Computed values

intermetallic MoFe7 (#187) was studied in PET-OMat-S (machine-learned potential), where its energy of formation equals 0.10 eV/atom.

Within PBEsol+DMFT, intermetallic MoMn2Al5 (#139) is found to have a largest lasting moment of a d shell in the paramagnet of 2.295 μB and a largest instantaneous moment of a d shell of 2.789 μB.

C9H5N (#2) ((001) biaxial strain, ε = +0.75%) was studied in r²SCAN+D3(BJ), where its hole mass (harmonic mean over directions) equals 2.971 m_e, its energy relative to the unstrained cell equals 0.071 meV/atom and its mean in-plane stress, positive in tension equals 0.131 GPa.

the tantalum vanadium oxide TaVO4 (#26) was studied in HSEsol, where its net moment equals 0.33 μB/atom.

intermetallic Ag7Ni3 (#12) was studied in EAM (force field), where its lowest optical phonon at the zone centre (negative if imaginary) equals 45.38 cm⁻¹.

Within LDA (VWN), the vanadium bismuth oxide VBiO3 (#221) (remark: not the ground state) is found to have a calculated band gap of 0.00 eV.

intermetallic HfZrGa2 (#5) (-4.5% equibiaxial strain in (100), other strain components zero) was studied in SevenNet-0 (machine-learned potential), where its energy relative to the unstrained cell equals 66.68 meV/atom and its mean in-plane stress, positive in tension equals -13.74 GPa.

Nb2V2Si3 (C2/m) was studied in optB88-vdW (remark: doubtful: it includes the strain energy of another functional's geometry), where its energy of formation equals -0.27 eV/atom.

Within r²SCAN+D3(BJ), AsS2 (C2/m) is found to have a mean electron mass of 0.61 m_e.

Within HSE06, intermetallic RuIrNi3Al5 (#2) (ordering with P-1 symmetry, 33% of pairs unlike) is found to have a calculated band gap of 0.00 eV.

Within HSE06, the copper cadmium tin telluride Cu2CdSnTe4 (#1) is found to have a calculated band gap of 0.00 eV.

BaCoGa6 (P4/mmm) was studied in SG4, where its volume equals 18.6 Å³/atom.

HfTi4Se10 (P-3m1) was studied in rev-vdW-DF2, where its volume equals 22.2 Å³/atom.

CuNiPdY3Si3 (#174) was studied in PBEsol, where its energy of formation equals -0.77 eV/atom.

Within r2SCAN, intermetallic Au2SnBi (#156) is found to have a density of 12.25 g/cm³, a mean distance to the nearest neighbour of 2.862 Å, a lattice constant a of 4.477 Å, a lattice constant c of 22.55 Å and a mean distance from the Au site to its 8 nearest neighbours of 2.913 Å.

the iron cobalt silicide Fe6CoSi7 (#123) was studied in PET-OMat-S (machine-learned potential) (remark: without LO-TO splitting), where its top optical phonon equals 497 cm-1.

Au5ScS4 (P-1) was studied in r2SCAN, where its energy of formation equals -0.50 eV/atom.

the copper cadmium oxide Cu2CdO4 (#88) ((001) biaxial strain, ε = -1.5%) was studied in SCAN0, where its calculated band gap equals 2.69 eV.

intermetallic Sc4ZrZn5 (#123) was studied in r²SCAN+D3(BJ), where its volume equals 18.1 Å³/atom.

the hafnium titanium oxide Hf2TiO (#9) was studied in HSE06, where its density of states within about 0.2 eV of the Fermi level equals 0.237 states/eV per atom, its shear modulus (Hill average) equals 80.14 GPa, its Young's modulus (Hill average) equals 206.0 GPa, its Poisson's ratio (Hill average) equals 0.285, its longitudinal speed of sound in a polycrystal equals 4.942 km/s and its transverse speed of sound in a polycrystal equals 2.711 km/s.

LaBaNSe (#29) was studied in r2SCAN, where its energy of formation equals -1.87 eV/atom.

the barium lanthanum tantalum oxide Ba2LaTaO6 (#12) (uniaxial strain ∥ [100]: -0.5%) was studied in CHGNet 0.3.0 (machine-learned potential), where its energy relative to the unstrained cell equals 0.126 meV/atom and its uniaxial stress, positive in tension equals -0.517 GPa.

the barium mercury antimonide BaHgSb2 (#129) was studied in HSE06 (remark: doubtful: it includes the strain energy of another functional's geometry), where its energy of formation equals -0.61 eV/atom.

Ni2CuGa (P4/mmm) was studied in HSE06, where its volume equals 11.5 Å³/atom.